Calculated properties

When Ag3Zn2 (R-3m) is calculated with DFT-PBE, the density of electronic states g(E) within roughly 0.4 eV on either side of the Fermi level is 0.285 states/eV per atom. When a Hf-for-Ti substitution (site 1 of 2) in MoSe₈TaTi₂ (Pmm2, orthorhombic) (1 of 4 replaced) is calculated with DFT-PBE, the density of electronic states g(E) within roughly 0.4 eV on either side of the Fermi level is 0.459 states/eV per atom. When a Cu-for-Mn substitution in MgMn (Pm-3m, cubic) (1 of 16 replaced) is calculated with optB88-vdW, the density of electronic states g(E) within roughly 0.4 eV on either side of the Fermi level is 0.928 states/eV per atom, the spin polarization near the Fermi level is -3.97 %, the cell spin magnetic moment is 4.093 μB and the maximum local spin moment is 3.621 μB. We ran rSCAN on a neutral vacant C site in AsCNb₂ MAX phase (supercell of 32 atoms) and found that its density of electronic states g(E) within roughly 0.4 eV on either side of the Fermi level is 0.331 states/eV per atom.